We ran DD-RSH-CAM with spin-orbit coupling on SrY2Ga2O7 (I4/mmm) and found that its calculated excess of the least direct gap over the band gap by DD-RSH-CAM is 0.13 eV.
We ran DD-RSH-CAM with spin-orbit coupling on SiTeS (P21/c) and found that its calculated excess of the least direct gap over the band gap by DD-RSH-CAM is 0.08 eV.
We ran DD-RSH-CAM with spin-orbit coupling on AlLu3O6 (R-3) and found that its calculated excess of the least direct gap over the band gap by DD-RSH-CAM is 0.17 eV.
We ran DD-RSH-CAM with spin-orbit coupling on Ga2BiLaO6 (Cmc21) and found that its calculated excess of the least direct gap over the band gap by DD-RSH-CAM is 0.23 eV.
We ran DD-RSH-CAM with spin-orbit coupling on SnS (Pca21) and found that its calculated excess of the least direct gap over the band gap by DD-RSH-CAM is 0.00 eV.
When SiC (Pnnm) is calculated with DD-RSH-CAM, the calculated excess of the least direct gap over the band gap by DD-RSH-CAM is 0.46 eV.
We ran DD-RSH-CAM with spin-orbit coupling on La2SiO4Te (Pbcm) and found that its calculated excess of the least direct gap over the band gap by DD-RSH-CAM is 0.00 eV.
When anorpiment (As2S3) is calculated with DD-RSH-CAM with spin-orbit coupling, the calculated excess of the least direct gap over the band gap by DD-RSH-CAM is 0.27 eV.
We ran DD-RSH-CAM with spin-orbit coupling on Sc4TeS5 (C2) and found that its calculated excess of the least direct gap over the band gap by DD-RSH-CAM is 0.24 eV.
We ran DD-RSH-CAM with spin-orbit coupling on BaGe4O9 (P321) and found that its calculated excess of the least direct gap over the band gap by DD-RSH-CAM is 0.00 eV.
We ran DD-RSH-CAM with spin-orbit coupling on NbCs4SbS3 (R3m) and found that its calculated excess of the least direct gap over the band gap by DD-RSH-CAM is 0.15 eV.
When RhAlLa2O6 (R-3) is calculated with DD-RSH-CAM with spin-orbit coupling, the calculated excess of the least direct gap over the band gap by DD-RSH-CAM is 0.00 eV.
We ran DD-RSH-CAM with spin-orbit coupling on InAcLi2Se4 (Ama2) and found that its calculated excess of the least direct gap over the band gap by DD-RSH-CAM is 0.00 eV.
When MgS2O7 (P-1) is calculated with DD-RSH-CAM, the calculated excess of the least direct gap over the band gap by DD-RSH-CAM is 0.00 eV.
We ran DD-RSH-CAM with spin-orbit coupling on Be2Cu3B3Te8 (P2221) and found that its calculated excess of the least direct gap over the band gap by DD-RSH-CAM is 0.00 eV.
When AlInN2 (I-42d) is calculated with DD-RSH-CAM with spin-orbit coupling, the calculated excess of the least direct gap over the band gap by DD-RSH-CAM is 0.00 eV.